| formula | space group | system | theory | remark | result |
|---|---|---|---|---|---|
| lithium zirconium nitride (Li2Zr3N4) | R-3m, rhombohedral | spin-orbit: if heavy | linear response in r2SCAN | - | λe-ph 1.03 |
| gadolinium ruthenium oxide (Gd5Ru2O12) | C2/m, monoclinic | - | r2SCAN meta-GGA | without scattering by spins | BTE-calculated LTC along the a axis at 300 K using r2SCAN 8.92 W/m·K; lattice contribution to the thermal conductivity along b at 300 K (Boltzmann transport, r2SCAN meta-GGA) 11.51 W/m·K; r2SCAN BTE lattice thermal conductivity along c at 300 K 8.10 W/m·K; isotropic average of the lattice thermal conductivity tensor at 300 K without isotopic disorder (phonon Boltzmann equation, r2SCAN meta-GGA) 9.68 W/m·K; lattice contribution to the thermal conductivity at 300 K, maximized over direction (Boltzmann equation, r2SCAN functional) 11.51 W/m·K |
| Al2GaSi2As3 | P63mc, hexagonal | - | r2SCAN+rVV10 | - | modulus of rigidity (G) 50 GPa; Young's modulus 124 GPa |
| HfSrGeO5 | C2/c, monoclinic | temperature: 300 | Boltzmann equation in the hybrid HSE06 | - | average κL at 300 K (HSE06, BTE) 2.66 W/m·K; lowest directional lattice thermal conductivity at 300 K from the Boltzmann transport equation with HSE06 2.18 W/m·K; κL,max/κL,min at 300 K (HSE06, BTE) 1.62; HSE06 average phonon linewidth-to-frequency ratio at 300 K 3.5 %; off-diagonal share of the lattice thermal conductivity at 300 K in an HSE06 BTE calculation 14.80 % |
| lanthanum silver oxide (LaAg2O4) | C2/c, monoclinic | - | r2SCAN meta-GGA | - | modulus of rigidity (G) 43 GPa; Young's modulus 116 GPa |
| magnesium nickel oxide (MgNiO2) | P4/nmm, tetragonal | - | HSE06 hybrid DFT | without scattering by spins | HSE06 lattice thermal conductivity in the a direction at 300 K from the phonon BTE 33.01 W/m·K; BTE-calculated LTC along the b axis at 300 K using HSE06 33.01 W/m·K; lattice part of the thermal conductivity parallel to c at 300 K (Boltzmann transport theory, HSE06 hybrid DFT) 21.64 W/m·K; orientation-averaged phonon thermal conductivity at 300 K excluding phonon-isotope scattering (BTE with the HSE06 hybrid functional) 30.41 W/m·K; lattice thermal conductivity along the most conductive direction at 300 K from the Boltzmann transport equation with HSE06 33.01 W/m·K |
| zirconium osmium antimonide (ZrOsSb) | F-43m, cubic | (1 1 0) face | r2SCAN meta-GGA | - | specific surface energy 1.50 J/m^2 |
| SrAlGeBO6 | P21/c | - | r2SCAN meta-GGA | - | volume per atom 10.3 Å^3/atom |
| Ca2Pd2Zn intermetallic | Immm, orthorhombic | - | r2SCAN meta-GGA | - | magnetic moment per atom 0.00 μB per atom |
| ordered Rb0.5Na0.5SnSb | P3m1, trigonal | temperature: 600, bands: hse06, carriers: electrons, doping: 19 | perturbation theory (r2SCAN) | - | ion-clamped dielectric constant passed to AMSET 10.8 |
| strontium rhenium oxide (Sr4Re6O19) | P-3m1, trigonal | - | r2SCAN meta-GGA | - | ρ 7.08 g cm⁻³; decomposition energy ΔEd (compound minus competing phases) 115 meV/atom; E_coh per atom 5.78 eV per atom; total DOS at the Fermi energy 0.17 per eV per atom |
| calcium nickel silicide (CaNi2Si2) | I4/mmm, tetragonal | - | r2SCAN meta-GGA | - | formation energy per atom -0.65 eV per atom |